First-principles data

amorphous Ga2O3, Ga atom (bonded to 4 O; 3.07 Å from the defect) at an O vacancy holding one H (charge +1; as H on metal; the missing O was bonded to 3 Ga; nearest metals Ga at 2.0 Å, Ga at 2.0 Å, Ga at 2.2 Å, Ga at 3.1 Å and Ga at 3.3 Å)
functional: r²SCAN
remark: not checked against measurements; a learned potential made the glass; without the cell's charged background, about 0.2 eV higher per unit of positive charge; with the core hole its sign may differ
initial-state Ga 1s binding-energy shift (relative to its element's mean in the defect-free film): 0.43 eV
initial-state Ga 1s binding-energy shift (relative to the same atom without the defect): 0.22 eV

a-InGaO (In:Ga = 1:5), Ga atom (bonded to 5 O; to 4 O without the defect; 2.32 Å from the defect) at interstitial H (charge -1; as a hydroxyl; nearest metals Ga at 2.3 Å, Ga at 2.5 Å, Ga at 2.6 Å, Ga at 2.7 Å and Ga at 2.9 Å)
functional: r²SCAN
remark: not checked against measurements; a learned potential made the glass; metals trap two of the electrons, and in HSE06 such forms are almost never as stable as charge +1; includes a lasting rearrangement of the glass; without the cell's charged background, about 0.2 eV higher per unit of positive charge; with the core hole its sign may differ
initial-state Ga 1s binding-energy shift (relative to its element's mean in the defect-free film): -0.23 eV
initial-state Ga 1s binding-energy shift (relative to the same atom without the defect): -0.39 eV